First-principles data

PBE+U run on monoclinic Mn5Ti3Li4O16 (No. 8) finished: heat of formation = -2.55 eV/atom
vdW-DF2 run on monoclinic PtSbSe3 (No. 12) finished: heat of formation = -0.15 eV/atom
SevenNet-l3i5 (machine-learned potential) run on orthorhombic NiCoW2 (No. 47) finished: heat of formation = 0.04 eV/atom
rev-vdW-DF2 run on trigonal TiSn3S4Se4 (No. 164) finished: heat of formation = -0.61 eV/atom
GGA-PBEsol run on orthorhombic Si2CSn (No. 25) (remark: doubtful: it includes the strain energy of another functional's geometry) finished: heat of formation = 0.46 eV/atom
GGA-PBE run on hexagonal ordered W0.5Mo0.5Se2 (No. 187) (remark: doubtful: it includes the strain energy of another functional's geometry) finished: heat of formation = -0.59 eV/atom
rev-vdW-DF2 run on monoclinic Nb3Al3N8 (No. 6) (remark: doubtful: it includes the strain energy of another functional's geometry) finished: heat of formation = -1.13 eV/atom
LAK run on tetragonal SnHfSr2O6 (No. 123) (remark: doubtful: it includes the strain energy of another functional's geometry) finished: heat of formation = -3.16 eV/atom
PET-OMat-S (machine-learned potential) run on HgLiTe (Pnma) finished: heat of formation = -0.45 eV/atom
GGA-PBE run on trigonal Al2CuPd (No. 164) finished: heat of formation = -0.32 eV/atom
GGA-PBEsol run on rhombohedral ZnCoO2 (No. 166), initial space group C2/m finished: heat of formation = -0.94 eV/atom
r2SCAN meta-GGA run on monoclinic NiCo2RuSi8 (No. 10) (remark: doubtful: it includes the strain energy of another functional's geometry) finished: heat of formation = -0.37 eV/atom